DFT results

N2 Zr3 (space group R-3m, #166), +2.4% uniaxial strain along [1-100] by PET-MAD-S 1.6 (machine-learned potential) -> volume 15.2 Å³/atom
ordered Sc0.75In0.25N (space group Cmmm, #65) by HSE06 hybrid DFT -> volume 11.7 Å³/atom
Se4 Sn2 Te2 Ti1 (space group C2/m, #12) by rev-vdW-DF2 (remark: doubtful: it relaxed to a cell whose proportions differ from the given one's by over 8%) -> volume 28.4 Å³/atom
L12-ordered Ni3Co by GGA-PBEsol -> volume 10.4 Å³/atom
Al2 In1 Li3 Se6 (space group I-4, #82) by GGA-PBEsol -> volume 23.8 Å³/atom
Mg1 O1 Zr3 (space group Pm-3m, #221) by HSE12 -> volume 18.1 Å³/atom
Ga5As4Sb (space group R3m), at 6 GPa by r2SCAN meta-GGA -> volume 22.2 Å³/atom
Cu1 In1 Sn2 (space group P4/mmm, #123) by r2SCAN meta-GGA -> volume 22.8 Å³/atom